We ran rev-vdW-DF2//r2SCAN+rVV10 on the reaction O-H* + Ru(EtCp)(dmpd) → O-Ru(EtCp)* + Hdmpd (Ru(EtCp)(dmpd) = (2,4-dimethylpentadienyl)(ethylcyclopentadienyl)ruthenium) at a full inhibitor layer of acetic acid (bound by AcOH + OH* → C2H3O2* + H2O; 3.4 per nm²), less one molecule per cell, on a-SiO2 (4.1 OH/nm²) (slab cell with a surface area of 1.45 nm²) (remark: not checked against measurements; one patch of a glass that a learned potential made; the slab has a lower form) and found that its TS energy relative to separated reactants is 0.77 eV, its reaction barrier from the adsorbed state is 1.48 eV, its shift of the transition-state energy by the inhibitor, inhibited less uninhibited surface, each at its best site is 1.27 eV, its ΔE_rxn (separated reactants → adsorbed products) is -0.27 eV and its reaction energy between isolated reactants and isolated products is 1.09 eV.

We ran optB88-vdW//r2SCAN+rVV10 on the reaction HfCl4 → HfCl3* + Cl* at a full inhibitor layer of butylamine (bound by BuNH2 → C4H10N* + ½ H2; 6.1 per nm²) on clean (110) surface of tungsten (slab cell with a surface area of 1.48 nm²) (remark: not checked against measurements; a higher saddle may lie on the way; from a constrained structure, not a true saddle; the top may be a constrained point on the way into the layer) and found that its TS energy relative to separated reactants is 2.96 eV and its shift of the transition-state energy by the inhibitor, inhibited less uninhibited surface, each at its best site is 5.40 eV.